Calculated properties

[PBEsol] MgLa2SiO6 (#87), (1 0 0) face, 8.0-Å-thick slab: ionization energy = 6.01 eV
[PBEsol+D3(BJ)] ordered ZnS0.25Se0.75 (#156), (11-20) face, 9.8-Å-thick slab: ionization energy = 5.96 eV
[HSE12s] Ca2ZnO3 (#36), (1 0 0) face, 11.2-Å-thick slab: ionization energy = 4.36 eV
[r2SCAN] Al2MoO6 (#136), (0 0 1) face, 12.9-Å-thick slab: ionization energy = 5.49 eV
[r2SCAN] Rb2NaMnF6, slab cut parallel to the (100) plane, ≈12 Å thick, F → Cl substitution at the outermost F sites: ionization energy = 6.00 eV
[vdW-DF3-opt2] CaZn2Bi2 (#164), (10-11) face, 10.4-Å-thick slab: ionization energy = 4.11 eV
[HSE06] PbGe2Br6, neutral Br monovacancy (next to 3 Ge) in a sheet, 27 atoms per supercell: ionization energy = 5.01 eV
[HSE06+D3] CuAlTe2 (#6), ultrathin sheet, 3L: ionization energy = 5.00 eV
[r2SCAN] CaTlI3, substitutional Pb impurity at the Tl site in a sheet, substitution level 1/6: ionization energy = 4.21 eV
[revTPSS] Bi2S2Se (#71), (1 0 0) face, 12.2-Å-thick slab: ionization energy = 5.27 eV
[r2SCAN+D3(BJ)-ATM] MgHg4STe4 (#119), (1 0 0) face, 9.1-Å-thick slab: ionization energy = 5.35 eV
[HSE06] B3N2P (#119), (1 0 0) face, 8.3-Å-thick slab: ionization energy = 5.10 eV
[LDA] BiSb3SeTe5, neutral Te vacancy (site 2 of 5) in a sheet, 20-atom cell (remark: doubtful): ionization energy = 4.68 eV
[HSE06] AgInSeTe (#160), (11-20) face, 6.7-Å-thick slab: ionization energy = 5.65 eV
[TASK] GaAlSe3 (#36), ultrathin sheet, 3L: ionization energy = 6.38 eV
[r2SCAN] perovskite InCrO3, (1 0 0) face, 5.4-Å-thick slab (remark: not the ground state): ionization energy = 5.14 eV
[rVV10] YHSe2 (#11), ultrathin sheet, 2L: ionization energy = 5.98 eV
[HSE06] ScBi2S4Cl (#12), (0 1 0) face, 5.9-Å-thick slab: ionization energy = 6.10 eV
[HISS] GaBNP, neutral Ga antisite on the B site in a sheet, 32 atoms per supercell: ionization energy = 6.14 eV
[r2SCAN+D3(BJ)] CuRuBr6 (#12), ultrathin sheet, 2L: ionization energy = 6.48 eV
[r2SCAN] Y5SbBi4 (#87), (1 0 0) face, 9.8-Å-thick slab: ionization energy = 4.10 eV
[PBEsol] ScSH (P-6m2), (11-20) surface, 6.9 Å film: ionization energy = 5.20 eV
[HSE06] MgMn2Cl6 (#12), ultrathin sheet, 1L (remark: not the ground state): ionization energy = 7.85 eV
[PBEsol] CaLaAgSe3 (#11), (0 1 0) face, 8.3-Å-thick slab (remark: doubtful: this method may have relaxed the cell to another structure than the given one): ionization energy = 5.50 eV
[GAM] ordered Hg0.75Zn0.25Se (#121), (1 0 0) face, 9.0-Å-thick slab: ionization energy = 5.76 eV
[r2SCAN+D3(BJ)] ZrGeSSe3 (#36), ultrathin sheet, 2L: ionization energy = 5.22 eV
[MS0] ordered ReS0.5Se1.5 (#2), ultrathin sheet, 2L: ionization energy = 5.39 eV
[HISS+SOC] Hg5S3Se2 (C2), (100) surface, 14.2 Å film: ionization energy = 6.63 eV
[HSE06] MnTiF6 (Fm-3m), (001) surface, 11.9 Å film: ionization energy = 8.42 eV
[HSE06] Rb5H3Cl2 (#12), (0 1 0) face, 4.3-Å-thick slab (remark: doubtful: the cells may differ in a second way, such as a distortion that only some of them made, so their differences needn't come from the stated change): ionization energy = 4.42 eV
[HSE06] Cs2InCrI6 (#225), (1 1 0) face, 16.6-Å-thick slab (remark: not the ground state): ionization energy = 6.03 eV
[r2SCAN+D4] CdZn4S4Se (I-4m2), (100) surface, 5.8 Å film: ionization energy = 5.93 eV